DFT results

Within B2GP-PLYP-D3(BJ)//ωB97X-D3(BJ), the gas-phase dissociation cyclohexanone → C6H9O (SMILES O=C1[CH]CCCC1) + H (remark: not checked against measurements) is found to have a bond strength (BDE, 0 K) of 3.81 eV.
a regular Al-O bond near the interface of Al2O3 on Ge(001) (0.9 Å into the amorphous Al2O3 from interface 1, the upper (001) face of Ge against Al2O3, total charge 0, reaction: Al-O + H2 → Al-H + H-O) was studied in r2SCAN meta-GGA (remark: one path at one site in one model; the end is hardly a minimum; not checked against measurements), where its barrier height for the reverse reaction equals 0.02 eV and its E$_{FS}$ − E$_{IS}$ equals 2.26 eV.
one Ti atom on free-standing pristine monolayer 1H-NbS2 (where it lands) was studied in rev-vdW-DF2 (remark: the same calculation in r2SCAN+rVV10 missed its lab check), where its atom–sheet distance, measured from the sheet's mid-plane equals 2.30 Å.
Within transition-state theory on r2SCAN+rVV10, the ligand transfer F* + TiCl4 → Cl* + TiFCl3, which hands Cl to a top Ga atom (originally bonded to 3 F and 2 O) on fluorinated β-Ga2O3(010), with 11.6 F per nm² (1.37 nm² cell) (remark: this method missed its lab check on barriers; a higher saddle may lie on the way; a lower path may exist; the products lie above the transition state; the saddle may be that of another motion; the surface is metastable, as it has a lower form) is found to have a log10(k/s⁻¹) from the adsorbed state at 150 °C of 6.3, a log10(k/s⁻¹) from the adsorbed state at 250 °C of 7.5 and a log10(k/s⁻¹) from the adsorbed state at 350 °C of 8.3.
Within r2SCAN+rVV10, the reaction O-H* + HfCp(NMe2)3 → O-Hf(C5H5)(NMe2)2* + HNMe2 (HfCp(NMe2)3 = (cyclopentadienyl)tris(dimethylamido)hafnium) at a full inhibitor layer of butanethiol (bound by BuSH + OH* → C4H9S* + H2O; 3.3 per nm²) on non-crystalline HfO$_2$ with 6.7 surface OH groups per square nanometer (1.19 nm² cell) (remark: one patch of a glass that a learned potential made) is found to have a QTAIM charge of the reacting O atom at the transition state of -1.27 e, a QTAIM charge of the reacting H atom at the transition state of 0.56 e, a QTAIM charge of the reacting Hf atom at the transition state of 2.35 e and a QTAIM charge of the reacting N atom at the transition state of -1.23 e.
Within rev-vdW-DF2, C adatom on Mo(110) precovered with 8.9 C atoms per nm² (1.12 nm² cell) (remark: this method missed its lab check on clean surfaces; the surface itself rearranges; the layer rearranges into a higher form than its reference, and a lower one may exist; the layer has a lower arrangement that the search missed; may include a further rebuilding of the surface) is found to have a formation energy with CH$_4$(g) and H$_2$(g) as reference states of 0.88 eV and a coverage-induced change in adsorption energy from the clean surface (positive if weaker) of 0.01 eV.
the gas-phase reaction B(iBu)3 → BH(iBu)2 + Me2C=CH2 was studied in ωB97M(2)//ωB97M-V (remark: the same calculation in ωB97M-V missed its lab check), where its enthalpy of activation, ΔH‡, at T = 298 K for one step equals 115.8 kJ/mol.
Within rev-vdW-DF2, the reaction MoF$_5$* + SiH$_3$* → MoF$_4$* + SiH$_3$F* on the Si-terminated Mo$_3$Si(110) surface (remark: this method missed its lab check) is found to have an E$_a$ relative to separately adsorbed reactants of 0.50 eV.
a short-circuited metal-ferroelectric-metal capacitor with (001)-oriented Pca21 Hf$_{0.5}$Zr$_{0.5}$O$_2$ and RuAl(110) electrodes (8 cation planes thick, ordered alloy, CsCl-type RuAl strained to fit the film, abrupt single-domain model, polarization counted from cubic fluorite, polarized from bottom to top, with one O vacancy in the outermost layer at the top interface, one per 79 Å², neutral cell, planes counted from the interface that the polarization points away from) was studied in r2SCAN+rVV10 (remark: not checked against measurements), where its average atoms-in-molecules (AIM) charge per cation in cation layer 1 equals 2.49 e, its average atoms-in-molecules (AIM) charge per cation in cation layer 2 equals 2.67 e, its average atoms-in-molecules (AIM) charge per cation in cation layer 3 equals 2.67 e, its average atoms-in-molecules (AIM) charge per cation in cation layer 4 equals 2.67 e, its average atoms-in-molecules (AIM) charge per cation in cation layer 5 equals 2.67 e and its average atoms-in-molecules (AIM) charge per cation in cation layer 6 equals 2.67 e.
Within r2SCAN+rVV10, a 2-atom Cu cluster on Si(111), with one H on each top Si atom (lowest form found, unreacted with the surface) (remark: this method missed its lab check; an atom lies within the surface; includes the cost of raising sunken adatoms to the surface; rests on an intact structure that is metastable against reacting with the surface) is found to have a binding energy per atom relative to isolated adatoms (positive = bound) of -0.13 eV and an E_(N−1) + E$_1$ − E$_N$ (adsorbed clusters and isolated adatom) of -0.25 eV.
Within BEEF-vdW on rev-vdW-DF2 geometries, an ordered monolayer of the alcohol C10H5F17O (R-OH → RO* + H*, R = 1H,1H,2H,2H-perfluorodecyl, H* on a surface anion) on clean (111) facet of Cu$_2$O (remark: not checked against measurements; a non-stoichiometric surface may be more stable; a small difference, which magnifies errors; at one density or more, protons moved, so the layer isn't quite the equation's product; at one density or more, includes a rearrangement of the surface) is found to have a ΔE$_{rxn}$ per additional molecule for a coverage change from 2.15 to 3.23 nm⁻² (exothermic if negative) of -2.3 eV.
Within binary-encounter-Bethe (BEB) theory on Hartree-Fock orbitals with an ωB97M-V threshold, gaseous OPh (name: phenoxyl radical) (remark: not checked against measurements) is found to have a total electron impact ionisation cross-section at 10 eV of 0.117 Å², a total electron impact ionisation cross-section at 12 eV of 0.498 Å², a total electron impact ionisation cross-section at 15 eV of 1.48 Å², a total electron impact ionisation cross-section at 20 eV of 3.79 Å², a total electron impact ionisation cross-section at 30 eV of 7.80 Å² and a total electron impact ionisation cross-section at 50 eV of 11.6 Å².
Within r2SCAN with semicore states, an O atom (bonded to 3 In and 1 Ga at 1.92 to 2.28 Å) in amorphous indium-gallium oxide (1:1 In:Ga) (defect-free, quenched sample 1) (remark: such values missed their lab check; a learned potential made the glass) is found to have a ¹⁷O quadrupole coupling constant (C_Q) of 4.00 MHz.
Within r2SCAN+rVV10, the band of the symmetric N-H stretch of weakly hydrogen-bonded NH2 bonded to Si (3 modes per cell) at the reacting site after the step N-H* + SiMe3(NMe2) → N-SiMe2(NMe2)* + CH4 on NH$_2$/NH-terminated β-Si$_3$N$_4$(0001) (6.0 NH$_2$ nm⁻², 6.0 NH nm⁻²) (1.5 nm² cell) (remark: not checked against measurements; the product may have lower forms) is found to have an IR intensity per cell with the field normal to the surface of 32 km/mol.
gaseous ReOF2 (name: difluorooxorhenium) was studied in binary-encounter-Bethe (BEB) theory on Hartree-Fock orbitals with an ωB97M-V threshold (remark: not checked against measurements; Hartree-Fock's electronic state may differ from DFT's), where its total electron impact ionisation cross-section at 70 eV equals 6.76 Å², its total electron impact ionisation cross-section at 100 eV equals 7.12 Å², its total electron impact ionisation cross-section at 200 eV equals 6.39 Å², its total electron impact ionisation cross-section at 500 eV equals 4.16 Å² and its total electron impact ionisation cross-section at 1000 eV equals 2.63 Å².
An O atom (bonded to 2 Si at 1.62 to 1.64 Å with an angle of 144°; 3.5 Å from the defect's centre; 2.8 Å into the Si from the interface) at a regular Si-Si bond with added H (charge 0; spin moment 1 μB; 1.8 Å into the Si from the interface) in a stack of SiO$_2$/Si(001) (model 2) was studied in PBEsol ΔSCF on HSE06 geometries (remark: atoms' shifts narrowly missed their lab check; one small model of the interface; atoms move off their sites; the passivant doesn't stay bonded at the defect; the named bond stays whole, and another breaks), where its initial-state contribution to the O 1s core-level shift relative to the same atom without the defect equals -0.39 eV and its ΔE$_B$^final(O 1s), screening term only, vs. the same atom without the defect equals 0.29 eV.